Calculations on Ba5Ru2O9(O2) in C2/c with DFT-r2SCAN yield an upper limit of the phonon spectrum of 872 cm^-1, a mean phonon frequency of 280 cm^-1, a ΘD from the first moment of the phonon DOS of 537 K, a largest phonon band gap of 132 cm^-1, a zero-point vibrational energy of 52.1 meV per atom and an isochoric specific heat capacity (298 K) of 0.350 J/(g K).
Calculations on K2PrBr5 in Pnma with r²SCAN+rVV10 yield an upper limit of the phonon spectrum of 191 cm^-1, a maximum longitudinal phonon frequency at the Gamma point of 191 cm^-1, a mean phonon frequency of 100 cm^-1, a ΘD from the first moment of the phonon DOS of 193 K, a largest phonon band gap of 0 cm^-1 and a zero-point vibrational energy of 18.7 meV per atom.
With DFT-r2SCAN, we obtain for glaserite-type Cs1.5Na0.5MoO4 an upper limit of the phonon spectrum of 930 cm^-1, a maximum longitudinal phonon frequency at the Gamma point of 930 cm^-1, a mean phonon frequency of 291 cm^-1, a ΘD from the first moment of the phonon DOS of 558 K, a largest phonon band gap of 452 cm^-1 and a zero-point vibrational energy of 54.1 meV per atom.
With DFT-r2SCAN, we obtain for ordered Ba0.25Sr0.75F2 in Pm-3m an upper limit of the phonon spectrum of 375 cm^-1, a maximum longitudinal phonon frequency at the Gamma point of 375 cm^-1, a mean phonon frequency of 206 cm^-1, a ΘD from the first moment of the phonon DOS of 395 K, a largest phonon band gap of 12 cm^-1 and a zero-point vibrational energy of 38.3 meV per atom.
With DFT-r2SCAN, we obtain for Ba2Sb2O5 in P21/c an upper limit of the phonon spectrum of 677 cm^-1, a maximum longitudinal phonon frequency at the Gamma point of 677 cm^-1, a mean phonon frequency of 247 cm^-1, a ΘD from the first moment of the phonon DOS of 474 K, a largest phonon band gap of 63 cm^-1 and a zero-point vibrational energy of 46.0 meV per atom.
Calculations on Ag5F7 in P-1 with DFT-r2SCAN (remark: has imaginary modes; may be too low, without LO-TO splitting) yield an upper limit of the phonon spectrum of 400 cm^-1.
Calculations on Ti2VC2 in C2/m with DFT-r2SCAN yield an upper limit of the phonon spectrum of 711 cm^-1, a mean phonon frequency of 409 cm^-1, a ΘD from the first moment of the phonon DOS of 785 K, a largest phonon band gap of 173 cm^-1, a zero-point vibrational energy of 76.1 meV per atom and an isochoric specific heat capacity (298 K) of 0.525 J/(g K).
Calculations on Ba2VO3F in Pmmn with r²SCAN+U yield an upper limit of the phonon spectrum of 672 cm^-1, a maximum longitudinal phonon frequency at the Gamma point of 668 cm^-1, a mean phonon frequency of 257 cm^-1, a ΘD from the first moment of the phonon DOS of 494 K, a largest phonon band gap of 0 cm^-1 and a zero-point vibrational energy of 47.9 meV per atom.
With r²SCAN+rVV10, we obtain for InSn2Br5 in I4/mcm (remark: has imaginary modes) an upper limit of the phonon spectrum of 185 cm^-1 and a maximum longitudinal phonon frequency at the Gamma point of 183 cm^-1.
With DFT-r2SCAN, we obtain for Ba4Cu2Sc2O9 in Fmmm an upper limit of the phonon spectrum of 730 cm^-1, a mean phonon frequency of 267 cm^-1, a ΘD from the first moment of the phonon DOS of 512 K, a largest phonon band gap of 0 cm^-1, a zero-point vibrational energy of 49.7 meV per atom and an isochoric specific heat capacity (298 K) of 0.394 J/(g K).
With DFT-r2SCAN, we obtain for 6H-barium ruthenium trioxide (remark: may be too low, without LO-TO splitting) an upper limit of the phonon spectrum of 635 cm^-1.
With DFT-r2SCAN, we obtain for NiRuSe4 in P21/c (remark: may be too low, without LO-TO splitting) an upper limit of the phonon spectrum of 269 cm^-1.
With r²SCAN+U+rVV10, we obtain for Rb3Mn2Cl7 in I4/mmm an upper limit of the phonon spectrum of 299 cm^-1, a maximum longitudinal phonon frequency at the Gamma point of 292 cm^-1, a mean phonon frequency of 125 cm^-1, a ΘD from the first moment of the phonon DOS of 240 K, a largest phonon band gap of 0 cm^-1 and a zero-point vibrational energy of 23.2 meV per atom.
With DFT-r2SCAN, we obtain for DyCo2B2 in I4/mmm an upper limit of the phonon spectrum of 639 cm^-1, a mean phonon frequency of 343 cm^-1, a ΘD from the first moment of the phonon DOS of 659 K, a largest phonon band gap of 87 cm^-1, a zero-point vibrational energy of 63.9 meV per atom and an isochoric specific heat capacity (298 K) of 0.320 J/(g K).
Calculations on HfMoP in P-62m with DFT-r2SCAN yield an upper limit of the phonon spectrum of 451 cm^-1, a mean phonon frequency of 226 cm^-1, a ΘD from the first moment of the phonon DOS of 434 K, a largest phonon band gap of 25 cm^-1, a zero-point vibrational energy of 42.1 meV per atom and an isochoric specific heat capacity (298 K) of 0.219 J/(g K).
With r²SCAN+U, we obtain for natisite-type lithium vanadyl silicate an upper limit of the phonon spectrum of 1064 cm^-1, a maximum longitudinal phonon frequency at the Gamma point of 1056 cm^-1, a mean phonon frequency of 451 cm^-1, a ΘD from the first moment of the phonon DOS of 865 K, a largest phonon band gap of 192 cm^-1 and a zero-point vibrational energy of 83.8 meV per atom.
With DFT-r2SCAN, we obtain for barium tetrafluoroborate in C2/m an upper limit of the phonon spectrum of 1217 cm^-1, a maximum longitudinal phonon frequency at the Gamma point of 1214 cm^-1, a mean phonon frequency of 427 cm^-1, a ΘD from the first moment of the phonon DOS of 820 K, a largest phonon band gap of 235 cm^-1 and a zero-point vibrational energy of 79.5 meV per atom.
With DFT-r2SCAN, we obtain for Ba2ZnSe2F2 in P-4m2 an upper limit of the phonon spectrum of 355 cm^-1, a maximum longitudinal phonon frequency at the Gamma point of 355 cm^-1, a mean phonon frequency of 150 cm^-1, a ΘD from the first moment of the phonon DOS of 287 K, a largest phonon band gap of 0 cm^-1 and a zero-point vibrational energy of 27.8 meV per atom.
With r²SCAN+rVV10, we obtain for cuprous sulfate in Fddd an upper limit of the phonon spectrum of 1184 cm^-1, a maximum longitudinal phonon frequency at the Gamma point of 1184 cm^-1, a mean phonon frequency of 428 cm^-1, a ΘD from the first moment of the phonon DOS of 822 K, a largest phonon band gap of 314 cm^-1 and a zero-point vibrational energy of 79.7 meV per atom.
Calculations on KGd2CuSe4 in Cmcm with r²SCAN+rVV10 yield an upper limit of the phonon spectrum of 215 cm^-1, a maximum longitudinal phonon frequency at the Gamma point of 213 cm^-1, a mean phonon frequency of 126 cm^-1, a ΘD from the first moment of the phonon DOS of 241 K, a largest phonon band gap of 0 cm^-1 and a zero-point vibrational energy of 23.4 meV per atom.
With r²SCAN+rVV10, we obtain for BaAu2SnSe4 in I222 an upper limit of the phonon spectrum of 241 cm^-1, a maximum longitudinal phonon frequency at the Gamma point of 241 cm^-1, a mean phonon frequency of 115 cm^-1, a ΘD from the first moment of the phonon DOS of 221 K, a largest phonon band gap of 26 cm^-1 and a zero-point vibrational energy of 21.4 meV per atom.
With r²SCAN+rVV10, we obtain for Sn5S6 in C2/m an upper limit of the phonon spectrum of 229 cm^-1, a mean phonon frequency of 129 cm^-1, a ΘD from the first moment of the phonon DOS of 247 K, a largest phonon band gap of 0 cm^-1, a zero-point vibrational energy of 23.9 meV per atom and an isochoric specific heat capacity (298 K) of 0.336 J/(g K).
Calculations on Ba2Y2CuPtO8 in Pnma with DFT-r2SCAN yield an upper limit of the phonon spectrum of 683 cm^-1, a maximum longitudinal phonon frequency at the Gamma point of 681 cm^-1, a mean phonon frequency of 290 cm^-1, a ΘD from the first moment of the phonon DOS of 557 K, a largest phonon band gap of 14 cm^-1 and a zero-point vibrational energy of 54.0 meV per atom.
With r²SCAN+rVV10, we obtain for Ca3PCl3 in Pm-3m an upper limit of the phonon spectrum of 351 cm^-1, a maximum longitudinal phonon frequency at the Gamma point of 351 cm^-1, a mean phonon frequency of 174 cm^-1, a ΘD from the first moment of the phonon DOS of 333 K, a largest phonon band gap of 0 cm^-1 and a zero-point vibrational energy of 32.3 meV per atom.
Calculations on NiCo3O8 in R-3m with r²SCAN+U+rVV10 yield an upper limit of the phonon spectrum of 711 cm^-1, a maximum longitudinal phonon frequency at the Gamma point of 711 cm^-1, a mean phonon frequency of 462 cm^-1, a ΘD from the first moment of the phonon DOS of 886 K, a largest phonon band gap of 0 cm^-1 and a zero-point vibrational energy of 85.9 meV per atom.
With DFT-r2SCAN, we obtain for Co13Pt3 in P-6m2 an upper limit of the phonon spectrum of 273 cm^-1, a mean phonon frequency of 175 cm^-1, a ΘD from the first moment of the phonon DOS of 335 K, a largest phonon band gap of 0 cm^-1, a zero-point vibrational energy of 32.5 meV per atom and an isochoric specific heat capacity (298 K) of 0.277 J/(g K).
With DFT-r2SCAN, we obtain for Gd(OH)2Cl in P21/m an upper limit of the phonon spectrum of 3761 cm^-1, a maximum longitudinal phonon frequency at the Gamma point of 3761 cm^-1, a mean phonon frequency of 731 cm^-1, a ΘD from the first moment of the phonon DOS of 1402 K, a largest phonon band gap of 2890 cm^-1 and a zero-point vibrational energy of 135.9 meV per atom.
Calculations on CaZnSn in P63mc with DFT-r2SCAN yield an upper limit of the phonon spectrum of 224 cm^-1, a mean phonon frequency of 136 cm^-1, a ΘD from the first moment of the phonon DOS of 262 K, a largest phonon band gap of 0 cm^-1, a zero-point vibrational energy of 25.4 meV per atom and an isochoric specific heat capacity (298 K) of 0.321 J/(g K).
Calculations on KLiSe in P4/nmm with DFT-r2SCAN yield an upper limit of the phonon spectrum of 388 cm^-1, a maximum longitudinal phonon frequency at the Gamma point of 388 cm^-1, a mean phonon frequency of 177 cm^-1, a ΘD from the first moment of the phonon DOS of 339 K, a largest phonon band gap of 93 cm^-1 and a zero-point vibrational energy of 32.9 meV per atom.
Calculations on lithium hexafluoroniobate in R-3 with DFT-r2SCAN yield an upper limit of the phonon spectrum of 716 cm^-1, a maximum longitudinal phonon frequency at the Gamma point of 716 cm^-1, a mean phonon frequency of 300 cm^-1, a ΘD from the first moment of the phonon DOS of 576 K, a largest phonon band gap of 144 cm^-1 and a zero-point vibrational energy of 55.9 meV per atom.
Calculations on Nd2Ta2O7Cl2 in C2/m with DFT-r2SCAN yield an upper limit of the phonon spectrum of 926 cm^-1, a maximum longitudinal phonon frequency at the Gamma point of 907 cm^-1, a mean phonon frequency of 315 cm^-1, a ΘD from the first moment of the phonon DOS of 605 K, a largest phonon band gap of 0 cm^-1 and a zero-point vibrational energy of 58.6 meV per atom.
With DFT-r2SCAN, we obtain for Mg2VSbO6 in R3 an upper limit of the phonon spectrum of 726 cm^-1, a maximum longitudinal phonon frequency at the Gamma point of 726 cm^-1, a mean phonon frequency of 393 cm^-1, a ΘD from the first moment of the phonon DOS of 754 K, a largest phonon band gap of 44 cm^-1 and a zero-point vibrational energy of 73.1 meV per atom.